We ran ωB97X-D3(BJ) on an intermediate of the gas-phase ligand exchange Rh(EtCp)(chd) + AlH3 → RhH(chd) + AlH2(EtCp) (singlet, with both the old and the new bonds; chd: 1,3-cyclohexadiene) and found that its scissile Rh–C bond distance is 2.51 Å, its MBO(Rh–C) for the bond broken during the reaction is 0.46, its scissile Al–H bond distance is 1.78 Å, its MBO(Al–H) for the bond broken during the reaction is 0.52, its separation of the rhodium and hydrogen atoms between which the reaction forms a bond is 1.72 Å and its Mayer bond order for the rhodium–hydrogen bond established in the course of the reaction is 0.42.

We ran ωB97X-D3(BJ) on the gas-phase ligand exchange Rh(EtCp)(chd) + AlCl3 → Rh(chd)Cl + Al(EtCp)Cl2 (chd: 1,3-cyclohexadiene) and found that its internuclear separation of the reacting Rh–C bond in the first reactant is 2.21 Å, its Mayer bond order (MBO) of the reactive Rh–C bond in the first reactant is 1.84, its q_Hirshfeld(Rh) in the first reactant is 0.33 e, its length of the reacting Al–Cl bond in the second reactant is 2.07 Å, its BO_Mayer(Al–Cl) of the reacting bond in reactant 2 is 1.27 and its Al Hirshfeld charge (reactant 2) is 0.54 e.